Computed values

With r2SCAN, we obtain for tetragonal tungsten(VI) oxide (P4/nmm) (remark: without LO-TO splitting) a highest-frequency Γ mode without LO–TO splitting of 1054 cm⁻¹. With r²SCAN+rVV10, we obtain for CuBe2AlTe4 (I-4) (remark: without LO-TO splitting) a highest-frequency Γ mode without LO–TO splitting of 479 cm⁻¹. With r2SCAN, we obtain for sodium bismuthate(V) (Fd-3m) (remark: without LO-TO splitting) a highest-frequency Γ mode without LO–TO splitting of 697 cm⁻¹. With r2SCAN, we obtain for LiCaMgSiN3 (C2/m) (remark: without LO-TO splitting) a highest-frequency Γ mode without LO–TO splitting of 937 cm⁻¹.